Simulation summary

SiGe (F-43m) with N on 6.25% of the Ge sites (1.5×10²¹ cm⁻³), ordered alloy, periodic array of neutral dopants, at the undoped r2SCAN lattice, site symmetry 3m, no spin-orbit coupling; HSE06 on r²SCAN geometries (remark: not checked against measurements; another form is close in energy, and other methods may prefer it); magnetic moment per dopant: 1 μB; magnetic moment on N: 0.05 μB; magnetic moment on N's neighbors: 0.24 μB
2H-MoSe₂ (space group P63/mmc) with Br replacing 1.56% of the Se atoms (5.0×10²⁰ cm⁻³), bulk layered crystal, periodic array of neutral dopants, at the undoped r2SCAN+rVV10 lattice, no spin-orbit coupling; TASK on r²SCAN+rVV10 geometries (remark: not checked against measurements; its carriers are neither clearly free nor bound); magnetic moment per dopant: 0.97 μB; magnetic moment on Br: 0.03 μB; magnetic moment on Br's neighbors: 0.96 μB
InP:Ge (F-43m, [Ge] = 1.2×10²¹ cm⁻³, 6.25% of the In sublattice), periodic array of neutral dopants, at the undoped r2SCAN+rVV10 lattice, no spin-orbit coupling; DFT (r2SCAN) (remark: not checked against measurements; its carriers are neither clearly free nor bound); magnetic moment per dopant: 0.15 μB; magnetic moment on Ge: 0.02 μB; magnetic moment on Ge's neighbors: 0.04 μB
tungsten-doped R3m InGaZnO₄ with a dopant concentration of 1.4×10²¹ cm⁻³ (11.1% of the indium sites), crystal with Ga and Zn in separate layers, periodic array of neutral dopants, at the undoped r2SCAN lattice, site symmetry m, no spin-orbit coupling; TASK on r²SCAN geometries (remark: not checked against measurements; dopant states pin the Fermi level, so the carrier count is an estimate); magnetic moment per dopant: 2.93 μB; magnetic moment on W: 2.31 μB; magnetic moment on W's neighbors: -0.11 μB
bismuth-doped 4H-SiC (P6_3mc) containing 3.0×10²¹ cm⁻³ of substitutional Bi_C (6.25% of that sublattice), periodic array of neutral dopants, site beside 4 Si (hexagonal), at the undoped r2SCAN lattice, site symmetry 3m, no spin-orbit coupling; TASK on r²SCAN geometries (remark: not checked against measurements; another form is close in energy, and other methods may prefer it); magnetic moment per dopant: 0.51 μB; magnetic moment on Bi: 0.12 μB; magnetic moment on Bi's neighbors: 0.07 μB
tungsten-doped R3m InGaZnO₄ with a dopant concentration of 3.1×10²¹ cm⁻³ (25% of the zinc sites), crystal with Ga and Zn in separate layers, periodic array of neutral dopants, at the undoped r2SCAN lattice, site symmetry m, no spin-orbit coupling; TASK on r²SCAN geometries (remark: not checked against measurements; another form is close in energy, and other methods may prefer it; its carriers are neither clearly free nor bound); magnetic moment per dopant: 3.14 μB; magnetic moment on W: 2.23 μB; magnetic moment on W's neighbors: 0.08 μB
SnO2 (P42/mnm) with Nb on 3.12% of the Sn sites (8.6×10²⁰ cm⁻³), periodic array of neutral dopants, at the undoped r2SCAN lattice, no spin-orbit coupling; DFT (r2SCAN) (remark: not checked against measurements; its carriers are neither clearly free nor bound); magnetic moment per dopant: 0.54 μB; magnetic moment on Nb: 0.41 μB; magnetic moment on Nb's neighbors: -0.04 μB
zinc-blende SiC (3C, F-43m) containing 7.6×10²⁰ N atoms/cm³ in place of 1.56% of the Si atoms, periodic array of neutral dopants, at the undoped r2SCAN lattice, site symmetry 3m, no spin-orbit coupling; TASK on r²SCAN geometries (remark: not checked against measurements); magnetic moment per dopant: 1 μB; magnetic moment on N: 0.24 μB; magnetic moment on N's neighbors: 0.29 μB
monoclinic β polymorph of Ga₂O₃ (C2/m) with Ga-site Ce doping (site fraction 4.17%, dopant density 1.6×10²¹/cm³), periodic array of neutral dopants, site beside 6 O, at the undoped r2SCAN lattice, site symmetry m, no spin-orbit coupling; LAK on r²SCAN geometries (remark: not checked against measurements; dopant states pin the Fermi level, so the carrier count is an estimate); magnetic moment per dopant: 0.83 μB; magnetic moment on Ce: 0.86 μB; magnetic moment on Ce's neighbors: -0.04 μB
4H-SiC (P63mc) with Ga on 1.56% of the C sites (7.6×10²⁰ cm⁻³), periodic array of neutral dopants, site beside 4 Si (hexagonal), at the undoped r2SCAN lattice, site symmetry 3m, no spin-orbit coupling; DFT (r2SCAN) (remark: not checked against measurements; another form is close in energy, and other methods may prefer it); magnetic moment per dopant: 1 μB; magnetic moment on Ga: 0.22 μB; magnetic moment on Ga's neighbors: 0.17 μB
monoclinic β polymorph of Ga₂O₃ (C2/m) with Ga-site Ta doping (site fraction 8.33%, dopant density 3.2×10²¹/cm³), periodic array of neutral dopants, site beside 6 O, at the undoped r2SCAN lattice, no spin-orbit coupling; HSE06 on r²SCAN geometries (remark: not checked against measurements; dopant states pin the Fermi level, so the carrier count is an estimate); magnetic moment per dopant: 1.34 μB; magnetic moment on Ta: 0.96 μB; magnetic moment on Ta's neighbors: -0.01 μB
Si₃Ge (P-4m2) with a substitutional N concentration of 7.5×10²⁰/cm³ (6.25% of Ge lattice sites), ordered alloy, periodic array of neutral dopants, at the undoped r2SCAN lattice, site symmetry m, no spin-orbit coupling; TASK on r²SCAN geometries (remark: not checked against measurements; another form is close in energy, and other methods may prefer it); magnetic moment per dopant: 1 μB; magnetic moment on N: 0.05 μB; magnetic moment on N's neighbors: 0.28 μB
cubic SiC (3C, F-43m) with 3.12% of the carbon atoms replaced by boron (1.5×10²¹ cm⁻³), periodic array of neutral dopants, at the undoped r2SCAN lattice, no spin-orbit coupling; TASK on r²SCAN geometries (remark: not checked against measurements; its carriers are neither clearly free nor bound); magnetic moment per dopant: 0.73 μB; magnetic moment on B: 0.11 μB; magnetic moment on B's neighbors: 0.06 μB
4H-SiC (P63mc) with Ga on 2.08% of the C sites (1.0×10²¹ cm⁻³), periodic array of neutral dopants, site beside 4 Si (hexagonal), at the undoped r2SCAN lattice, site symmetry 3m, no spin-orbit coupling; TASK on r²SCAN geometries (remark: not checked against measurements; another form is close in energy, and other methods may prefer it); magnetic moment per dopant: 1 μB; magnetic moment on Ga: 0.24 μB; magnetic moment on Ga's neighbors: 0.17 μB
boron-doped 4H-SiC (P6_3mc) containing 3.0×10²¹ cm⁻³ of substitutional B_C (6.25% of that sublattice), periodic array of neutral dopants, site beside 4 Si (quasi-cubic), at the undoped r2SCAN lattice, site symmetry 3m, no spin-orbit coupling; LAK on r²SCAN geometries (remark: not checked against measurements; another form is close in energy, and other methods may prefer it; its carriers are neither clearly free nor bound); magnetic moment per dopant: 0.51 μB; magnetic moment on B: 0.12 μB; magnetic moment on B's neighbors: 0.08 μB
aluminum-doped 4H-SiC (P6_3mc) containing 3.0×10²¹ cm⁻³ of substitutional Al_C (6.25% of that sublattice), periodic array of neutral dopants, site beside 4 Si (hexagonal), at the undoped r2SCAN lattice, site symmetry 3m, no spin-orbit coupling; TASK on r²SCAN geometries (remark: not checked against measurements; another form is close in energy, and other methods may prefer it); magnetic moment per dopant: 0.49 μB; magnetic moment on Al: 0.09 μB; magnetic moment on Al's neighbors: 0.12 μB
titanium-doped R3m InGaZnO₄ with a dopant concentration of 1.4×10²¹ cm⁻³ (11.1% of the indium sites), crystal with Ga and Zn in separate layers, periodic array of neutral dopants, at the undoped r2SCAN lattice, no spin-orbit coupling; LAK on r²SCAN geometries (remark: not checked against measurements; its carriers are neither clearly free nor bound); magnetic moment per dopant: 0.75 μB; magnetic moment on Ti: 0.65 μB; magnetic moment on Ti's neighbors: -0.03 μB
gallium-doped 4H-SiC (P6_3mc) containing 1.3×10²¹ cm⁻³ of substitutional Ga_C (2.78% of that sublattice), periodic array of neutral dopants, site beside 4 Si (hexagonal), at the undoped r2SCAN lattice, site symmetry 3m, no spin-orbit coupling; DFT (r2SCAN) (remark: not checked against measurements; another form is close in energy, and other methods may prefer it); magnetic moment per dopant: 0.86 μB; magnetic moment on Ga: 0.20 μB; magnetic moment on Ga's neighbors: 0.15 μB
hexagonal WSe₂ (2H, P63/mmc) with 12.5% Nb occupancy of the W site (2.0×10²¹ Nb atoms/cm³), bulk layered crystal, periodic array of neutral dopants, at the undoped r2SCAN+rVV10 lattice, no spin-orbit coupling; TASK on r²SCAN+rVV10 geometries (remark: not checked against measurements); magnetic moment per dopant: 0.11 μB; magnetic moment on Nb: 0.02 μB; magnetic moment on Nb's neighbors: 0.00 μB
ZnO (P63mc) with Ti on 6.25% of the Zn sites (2.6×10²¹ cm⁻³), periodic array of neutral dopants, at the undoped r2SCAN lattice, no spin-orbit coupling; LAK on r²SCAN geometries (remark: not checked against measurements; dopant states pin the Fermi level, so the carrier count is an estimate); magnetic moment per dopant: 0.95 μB; magnetic moment on Ti: 0.85 μB; magnetic moment on Ti's neighbors: -0.02 μB
monoclinic β polymorph of Ga₂O₃ (C2/m) with Ga-site Nb doping (site fraction 8.33%, dopant density 3.2×10²¹/cm³), periodic array of neutral dopants, site beside 6 O, at the undoped r2SCAN lattice, site symmetry m, no spin-orbit coupling; DFT (r2SCAN) (remark: not checked against measurements; dopant states pin the Fermi level, so the carrier count is an estimate); magnetic moment per dopant: 1.82 μB; magnetic moment on Nb: 1.37 μB; magnetic moment on Nb's neighbors: 0.04 μB
β-Ga2O3 (C2/m) with Mo on 1.67% of the Ga sites (6.3×10²⁰ cm⁻³), periodic array of neutral dopants, site beside 6 O, at the undoped r2SCAN lattice, no spin-orbit coupling; LAK on r²SCAN geometries (remark: not checked against measurements); magnetic moment per dopant: 3 μB; magnetic moment on Mo: 2.54 μB; magnetic moment on Mo's neighbors: 0.13 μB
SiGe (F-43m) with N on 0.926% of the Si sites (2.2×10²⁰ cm⁻³), ordered alloy, periodic array of neutral dopants, at the undoped r2SCAN lattice, no spin-orbit coupling; LAK on r²SCAN geometries (remark: not checked against measurements); magnetic moment per dopant: 0.97 μB; magnetic moment on N: 0.03 μB; magnetic moment on N's neighbors: 0.27 μB
zinc-blende SiC (3C, F-43m) containing 7.6×10²⁰ B atoms/cm³ in place of 1.56% of the C atoms, periodic array of neutral dopants, at the undoped r2SCAN lattice, no spin-orbit coupling; LAK on r²SCAN geometries (remark: not checked against measurements; its carriers are neither clearly free nor bound); magnetic moment per dopant: 0.93 μB; magnetic moment on B: 0.14 μB; magnetic moment on B's neighbors: 0.08 μB